DFT results

HSE06 + spin-orbit coupling gives mobile holes (h⁺) in Y2Se3 [C2/m] a Seebeck coefficient S at T = 300 K and doping concentration 1e+18 cm⁻³ of 458 uV/K, a Seebeck coefficient S at T = 300 K and doping concentration 1e+19 cm⁻³ of 269 uV/K, a Seebeck coefficient S at T = 300 K and doping concentration 1e+20 cm⁻³ of 115 uV/K and a Seebeck coefficient S at T = 300 K and doping concentration 1e+21 cm⁻³ of 33 uV/K.

r²SCAN predicts that ordered ZnSe0.5S0.5 [P3m1] has a 1D u_rms(Zn) at 298 K of 0.107 Å, a 1D u_rms(Se) at 298 K of 0.093 Å and a 1D u_rms(S) at 298 K of 0.092 Å.

r2SCAN+U predicts that Mn2Ba4O7 [Cmce] (600 K) has a κL ∥ a (within one 100 nm grain) of 1.7 W m-1 K-1, a lattice thermal conductivity along the b axis within a single 100 nm grain of 2.1 W m-1 K-1 and a grain-interior phonon thermal conductivity parallel to c at 100 nm grain size of 2.1 W m-1 K-1.

r2SCAN+U predicts that MnCaF6 [R-3] (300 K) has a κph ∥ a of 1.4 W m-1 K-1, a lattice thermal conductivity along the b axis of 1.4 W m-1 K-1 and a κph ∥ c of 2.0 W m-1 K-1.

r2SCAN + spin-orbit coupling predicts that mobile holes (h⁺) in VTaO5 [P4/n] has a maximum power factor per unit relaxation time (PF/τ) at 300 K of 32 ×10¹⁰ W/(m K² s), a maximum power factor per unit relaxation time (PF/τ) at 600 K of 60 ×10¹⁰ W/(m K² s) and a maximum power factor per unit relaxation time (PF/τ) at 900 K of 76 ×10¹⁰ W/(m K² s).

HSE06 + spin-orbit coupling gives TiCuAgTe3 [C2/m] a Seebeck coefficient at zero doping and 300 K with 1/τ(E) ∝ DOS(E) of 352 uV/K, a Seebeck coefficient at zero doping and 600 K with 1/τ(E) ∝ DOS(E) of 115 uV/K and a Seebeck coefficient at zero doping and 900 K with 1/τ(E) ∝ DOS(E) of 58 uV/K.

r2SCAN + spin-orbit coupling predicts that electrons as charge carriers in ordered Hf0.5Zr0.5O2 [P-1] has a Seebeck coefficient S at T = 600 K and doping concentration 1e+18 cm⁻³ of -691 uV/K, a Seebeck coefficient S at T = 600 K and doping concentration 1e+19 cm⁻³ of -493 uV/K, a Seebeck coefficient S at T = 600 K and doping concentration 1e+20 cm⁻³ of -298 uV/K and a Seebeck coefficient S at T = 600 K and doping concentration 1e+21 cm⁻³ of -126 uV/K.

r2SCAN+rVV10 predicts that CsAs4O6I [P6/mmm] (300 K) has a frequency ω at which the normalized cumulative κL reaches 50% of 102 cm⁻¹ and a frequency ω at which the normalized cumulative κL reaches 90% of 214 cm⁻¹.

r2SCAN+rVV10 predicts that Sc2Te3 [Fddd] (600 K) has a κL ∥ a (within one 100 nm grain) of 1.2 W m-1 K-1, a lattice thermal conductivity along the b axis within a single 100 nm grain of 1.3 W m-1 K-1 and a grain-interior phonon thermal conductivity parallel to c at 100 nm grain size of 1.2 W m-1 K-1.

r2SCAN and r2SCAN+rVV10 predicts that ordered Cd0.5Zn0.5Se [P-4m2] has a highest linear electro-optical (Pockels) coefficient of 3.61 pm/V, a maximum n³r of 59.8 pm/V and a highest n³r normalized by the relative permittivity in the field direction of 6.12 pm/V.

r2SCAN and r2SCAN+rVV10 gives TlSmP2Se6 [P21] (remark: signs depend on the cell's orientation) a r32 of -0.16 pm/V and a r52 of 0.16 pm/V.

PBEsol + spin-orbit coupling gives fluorite-type Sn2Pt a highest phonon energy ħω_max of 22 meV.